Simulation summary

HISS predicts that the (001) surface of ZrNbO4 (C2/m) (12.8 Å film) (remark: doubtful: a missing or small moment may come from starting with too little spin, or none) has a workfunction of 2.2 eV.
PBEsol gives niobium(001) surface (Cccm) (film thickness 7.2 Å) a γ_surf of 2.1 J/m2. In the lab, Nb (Im-3m) shows a mean surface energy of 2.1 J/m² (high temperature, printed temperature unit doubtful).
HISS+SOC predicts that AlNiW(010) surface (Cmmm) (film thickness 14.7 Å) (remark: doubtful: it includes the strain energy of another functional's geometry) has a γ_surf of 3.7 J/m2.
HISS gives a neutral Rh-on-Pt antisite in FeRh2Pt (P4/mmm) (32-atom cell) an average DOS within approximately ±0.4 eV of the Fermi level of 0.429 states/eV per atom, a near-E_F spin polarization of 10.29 %, a total spin magnetic moment of the cell of 35.88 μ_B and a largest on-site spin moment of 3.766 μ_B.
SevenNet-0 (machine-learned potential) predicts that Sn₄TiZrHf₁₀Ge₂ (Imm2) has a highest Gamma-point phonon wavenumber of the calculated cell of 246.0 cm⁻¹ and a mixing energy relative to Hf₅ZrSn₂Ge and Hf₅TiSn₂Ge in the Amm2 structure of 4.607 meV/atom.
PET-OMat-S (machine-learned potential) gives AlGa5Si6P6 (Cm) a Voigt–Reuss–Hill shear modulus of 52.40 GPa, a modulus of elasticity (Hill average) of 129.2 GPa, a highest Gamma-point phonon wavenumber of the calculated cell of 487.2 cm⁻¹, a mixing energy relative to AlSiP and GaSiP in the R3m structure of -3.071 meV/atom, a polycrystalline Poisson's ratio ν (Hill average) of 0.233 and an empirical-model Hv of 7.913 GPa.
LDA predicts that Mo₄Se₂STe₅ (Cm) (remark: doubtful: it includes the strain energy of another functional's geometry) has an E_f of -0.5 eV per atom.
PBEsol predicts that Se on the P site in V₃P (Pm3̄n) (1 out of 8) has an energy of substitution of 1.4 eV.
PBEsol predicts that a neutral B vacancy in GaAl₂B₃N₆ (P31m) (36-atom supercell) has a total spin magnetic moment of the cell of 1.022 μ_B and a largest on-site spin moment of 0.293 μ_B.
MGGAC predicts that Cd on the Al site in AlCu₄Zr (F4̄3m) (25% Cd substitution) has an average DOS within approximately ±0.4 eV of the Fermi level of 0.451 states/eV per atom.
vdW-DF-cx gives Sc₂SbS(001) surface (Pnma) (film thickness 6.5 Å) (remark: doubtful: it includes the strain energy of another functional's geometry) a γ_surf of 1.6 J/m2.
HSE06 gives Lu substituting for Sc (next to 8 Mg and 6 Sc) in CaMg5Sc4 (P4/mmm) (1 in 16) an average DOS within approximately ±0.4 eV of the Fermi level of 0.742 states/eV per atom.
PBEsol predicts that Mo₃Ta₅(010) surface (C2/m) (film thickness 8.0 Å) has a workfunction of 4.0 eV.
HSE06 predicts that chalcopyrite AgGaSe2 (I-42d) has a bulk modulus B_0 of 55 GPa. As measured, it has a bulk modulus of 54.8 GPa (chalcopyrite).
PBEsol gives Pd on the Rh site (site 1 of 2) in Al₂Rh (P6̄2m) (5.56% Pd substitution) an average DOS within approximately ±0.4 eV of the Fermi level of 0.307 states/eV per atom.
r2SCAN gives Zn on the Zr site (6-fold site) in hexagonal zirconium monoxide (1 out of 18) an average DOS within approximately ±0.4 eV of the Fermi level of 0.246 states/eV per atom.